First-principles data

Sulfur on the chlorine site (S_Cl) in CsClF2 in R-3m (site fraction 1/8) was studied in DFT (r2SCAN), where its energy of substitution equals 1.01 eV. Hg substituting for Au (10-fold site) in PdAu6 in P4/mmm (1 in 24) was studied in MGGAC, where its N(E) within ~0.4 eV of EF equals 0.267 states/eV per atom.